Calculated properties

According to r²SCAN, a Vac$_\text{Ti}^{0}$ center (site 1 of 2) in ordered Zr$_{0.2}$Ti$_{0.8}$Fe in P4/mmm, tetragonal (supercell size: 40 atoms) has a mean outward relaxation of the nearest neighbours around the defect of 0.038 angstrom and a largest displacement of a host atom of 0.200 angstrom.